Simulation summary

- GaAlAs2 (P-4m2) containing 1.4×10²¹ Be atoms/cm³ in place of 12.5% of the Ga atoms, ordered alloy, periodically repeated neutral dopants, lattice constants fixed at the undoped r2SCAN values, no SOC: HSE06 on r2SCAN geometries (remark: not checked against measurements) ratio of doped to pristine band group velocity at the Fermi level, with supercell folding corrected for 0.99, unfolded-band spectral weight at kF 98 %, Be band character at EF 1.7 %, site-projected band weight at the Fermi surface (replaced atom, before doping) 1.9 %
- P42/nmc tetragonal ZrO2 containing 6.25% tin on the metal sites, epitaxial constraint: polar phase (111), biaxial strain -2%, orientation of lowest energy for this phase, 1 SQS, Zr30Sn2O64: DFT-r2SCAN (remark: the same calculation in r2SCAN+rVV10 missed its lab check; the tetragonal cell is distorted, and is tetragonal only on average; functionals disagree widely) mean strain-clamped static permittivity, electronic plus ionic 48.8, static permittivity normal to the film at fixed strain, with its fourfold axis at about 55° to the film's normal 72.5, minimum principal value of the static relative permittivity tensor at fixed strain 16.4, intermediate principal static κ at fixed strain 39.1, ε_max^S (static, largest principal value) 91.0
- amorphous Ga-Zn oxide (Ga:Zn = 2:1), O atom (bonded to 2 Ga and 1 Zn at 1.82 to 1.99 Å) (the higher in coupling of 2 such), defect-free, quenched sample 6: DFT-r2SCAN (remark: such values missed their lab check; a learned potential made the glass) ¹⁷O quadrupole coupling constant (C_Q) 5.51 MHz, electric field gradient asymmetry parameter 0.27
- non-crystalline Ga2O3, Ga atom (bonded to 4 O; 3.85 Å from the defect) at interstitial H (charge -1; as a hydroxyl; nearest metals Ga at 2.4 Å, Ga at 2.5 Å, Ga at 2.7 Å, Ga at 3.3 Å and Ga at 3.3 Å): HSE06 on r2SCAN geometries (remark: such values missed their lab check; a learned potential made the glass; metals trap two of the electrons; includes a lasting rearrangement of the glass) NQCC C_Q for Ga-71 13.7 MHz
- metal-ferroelectric-metal stack of (001)-oriented P4mm BaTiO3 and Al(001) electrodes at zero bias, 16 cation planes thick, ending in TiO2 below and BaO above, fcc Al strained to fit the film, started as one domain, polarized toward the top interface, polarity named as it started: RPBE on r2SCAN+rVV10 geometries (remark: not checked against measurements; the film split into two opposed domains, so its polarization and field are only means; an electrode reconstructed; carriers spilled into the film in r2SCAN+rVV10, so barriers and fields reflect a pinned band edge, not the interface; rough, as the potential in the film isn't linear) internal electric field along the film normal (positive along the polarization) -1.3 MV/cm
- fluorinated α-Al2O3(0001), with 15.3 F per nm², top Al atom (originally bonded to 3 O and 3 F) carrying 2 CH3COO (the surface has 2 F fewer), 1.37 nm² cell: r2SCAN+rVV10 q_Bader(Al) 2.62 e, sum of the Bader charges of the ligands -1.68 e, outward atomic displacement of Al 1.72 Å, shortest bond distance from the Al atom to the surface 1.69 Å, remaining surface coordination of the Al atom, ligands excluded 2
- W transport along the coincidence interface of Rh(111) with α-Al2O3(0001), Al-terminated, coincidence-site match of 3:1 surface cells, θ = 30°, Al2O3 strain -2.2%, -2.2%: DFT-PBEsol (remark: the same calculation in r2SCAN missed its lab check; an idealized interface; the cell's two interfaces act on each other across the thin layer) energy change on segregation from the lowest-energy site in bulk Rh (negative if energetically favourable) -0.33 eV
- Al(CH3)3 adsorbed on the CH3-precovered (7.8 nm⁻²), Al/Ir-terminated IrAl(110) surface, supercell area of 1.02 nm²: r2SCAN+rVV10//rev-vdW-DF2 (remark: the same calculation in rev-vdW-DF2 missed its lab check on clean surfaces; an adsorbed state may be short-lived; a bond is so stretched that an adsorbate may be little more than its pieces; it binds differently on the clean surface) coverage-induced change in adsorption energy from the clean surface (positive if weaker) 1.51 eV
- amorphous SiO2 on an amorphous InGaZnO4 substrate (structural model 2), O atom (bonded to 1 H at 1.01 Å, 1 Ga at 1.89 Å and 1 In at 2.19 Å; bonded to the added H; 4.7 Å into the amorphous InGaZnO4 from the interface) at Al on Ga's site with added H (charge +1; 6.3 Å into the amorphous InGaZnO4 from the interface) in a stack: HSE06 ΔSCF (remark: atoms' shifts narrowly missed their lab check; one small model of the interface; includes a wider rearrangement of the stack) O 1s core-level shift relative to the same atom in the defect-free structure 1.80 eV
- polar o-phase (Pca21) Hf0.5Zr0.5O2 (011) film with 8 layers of metal ions and vacuum on both sides, 1:1 replacement of O with NH on both faces, 3 per face per 37 Å² cell, Hf and Zr occupying alternate planes, polar along c: r2SCAN+rVV10 (remark: not checked against measurements; includes the effect of the field from its faces' net charge; it may have no barrier to the lower form; only metastable) energy relative to the most stable structure found for this film 3 meV per cation
- SiO2 film on (11-20)-oriented 4H-SiC, C atom (bonded to 3 Si at 1.77 to 1.78 Å; 2.0 Å from the defect's centre; 5.3 Å into the 4H-SiC from the interface) at a Si vacancy (charge -3; spin moment 1 μB; 5.3 Å into the 4H-SiC from the interface) in a stack: HSE06 ΔSCF (remark: atoms' shifts narrowly missed their lab check; one small model of the interface; the mean of any spin-split line) C 1s core-level shift relative to the same atom in the defect-free structure -3.09 eV
- amorphous In-Ga-Zn-O (In:Ga:Zn = 3:1:1), In atom (bonded to 6 O at 2.08 to 2.44 Å), no defects, quench #8: HSE06 on r2SCAN geometries (remark: such values missed their lab check, which had only other elements; a learned potential made the glass) ¹¹⁵In C_Q -144 MHz